Computed values

Q: What does r2SCAN give for AgInMoO₅ (space group C2/c)?
A: The average Bader volume per Ag atom is 20.0 Å³, the average Bader volume per In atom is 11.9 Å³, the average Bader volume per Mo atom is 11.0 Å³ and the average Bader volume per O atom is 15.3 Å³.

Task: estimate the r2SCAN result for NpIr₃B₂ (space group P6/mmm).
Answer: average Bader volume per Np atom 18.1 Å³, average Bader volume per Ir atom 16.5 Å³ and average Bader volume per B atom 6.8 Å³

Q: What does r2SCAN give for LaAg₁₀Al₂ (space group Fmmm)?
A: The average Bader volume per La atom is 22.6 Å³, the average Bader volume per Ag atom is 19.6 Å³ and the average Bader volume per Al atom is 12.0 Å³.

Task: estimate the r2SCAN+rVV10 result for Sr₃SnBi₃ (space group Pnma).
Answer: average Bader volume per Sr atom 22.5 Å³, average Bader volume per Sn atom 31.7 Å³ and average Bader volume per Bi atom 52.9 Å³

Task: estimate the r2SCAN+rVV10 result for C₃₀H₃₈N₄O₆S₂ (space group P1̄).
Answer: average Bader volume per C atom 10.5 Å³, average Bader volume per H atom 5.7 Å³, average Bader volume per O atom 18.4 Å³, average Bader volume per N atom 13.3 Å³ and average Bader volume per S atom 5.2 Å³

Task: estimate the r2SCAN+rVV10 result for C₉H₉N₅O₃ (space group Cc).
Answer: average Bader volume per C atom 9.6 Å³, average Bader volume per H atom 5.1 Å³, average Bader volume per O atom 16.7 Å³ and average Bader volume per N atom 12.2 Å³

Task: estimate the r2SCAN result for YIn(AsO₄)₂ (space group I4̄m2).
Answer: average Bader volume per Y atom 11.6 Å³, average Bader volume per In atom 11.2 Å³, average Bader volume per As atom 7.7 Å³ and average Bader volume per O atom 14.2 Å³

Task: estimate the r2SCAN result for CaCuGa₂ (space group R3̄m).
Answer: average Bader volume per Ca atom 15.2 Å³, average Bader volume per Cu atom 17.6 Å³ and average Bader volume per Ga atom 23.5 Å³

Task: estimate the r2SCAN result for Ba2Sb2O5 (space group Pnma).
Answer: average Bader volume per Ba atom 25.6 Å³, average Bader volume per Sb atom 24.5 Å³ and average Bader volume per O atom 17.6 Å³

Task: estimate the r2SCAN+rVV10 result for C₆H₁₈CoHgN₄S₅Sb₂ (space group P1̄).
Answer: average Bader volume per N atom 11.6 Å³, average Bader volume per H atom 5.4 Å³, average Bader volume per Hg atom 24.3 Å³, average Bader volume per Co atom 11.6 Å³, average Bader volume per Sb atom 25.8 Å³ and average Bader volume per C atom 7.5 Å³

Q: What does r2SCAN give for CoMn2RuN4 (space group P1)?
A: The average Bader volume per Co atom is 9.5 Å³, the average Bader volume per Mn atom is 9.0 Å³, the average Bader volume per Ru atom is 13.6 Å³ and the average Bader volume per N atom is 10.8 Å³.

Task: estimate the r2SCAN+rVV10 result for Ca₃Bi₂F (space group Pnma).
Answer: average Bader volume per Ca atom 15.0 Å³, average Bader volume per Bi atom 53.1 Å³ and average Bader volume per F atom 15.1 Å³

Q: What does r2SCAN+U+rVV10 give for LiMnInCl₄ (space group P2₁/m)?
A: The average Bader volume per Li atom is 3.5 Å³, the average Bader volume per Mn atom is 12.2 Å³, the average Bader volume per In atom is 31.2 Å³ and the average Bader volume per Cl atom is 30.0 Å³.

Task: estimate the r2SCAN result for La₄Rh₄Ge₃ (space group C2/c).
Answer: average Bader volume per La atom 21.7 Å³, average Bader volume per Rh atom 21.9 Å³ and average Bader volume per Ge atom 20.4 Å³

Q: What does r2SCAN give for Ag₂BeSiS₄ (space group I4̄)?
A: The average Bader volume per Ag atom is 20.6 Å³, the average Bader volume per Be atom is 2.0 Å³, the average Bader volume per Si atom is 5.8 Å³ and the average Bader volume per S atom is 25.9 Å³.

Task: estimate the r2SCAN result for ScHf2Zn2 (space group Cmcm).
Answer: average Bader volume per Sc atom 12.4 Å³, average Bader volume per Hf atom 20.1 Å³ and average Bader volume per Zn atom 21.0 Å³